stannite Cu2ZnSiTe4 in I-42m, Pt substituting for Zn, 1 in 4
functional: r2SCAN
a: 5.969 Å
cell parameter along the c axis: 11.88 Å
doped-site bond distance d_avg, averaged over the 4 nearest neighbours: 2.611 Å
relative change in volume per atom: -0.511 %

NiAg8 in I4/mmm, Pt substituting for Ag (next to 10 Ag and 2 Ni), 1 in 24
functional: r2SCAN
a: 8.575 Å
cell parameter along the c axis: 4.014 Å
doped-site bond distance d_avg, averaged over the 12 nearest neighbours: 2.829 Å
relative change in volume per atom: -0.577 %

SrZn2 in P63/mmc
functional: r2SCAN
a: 5.874 Å
cell parameter along the c axis: 8.932 Å

rhombohedral Ca3La5Se8 in R-3m
functional: r2SCAN
a: 8.521 Å
cell parameter along the c axis: 21.06 Å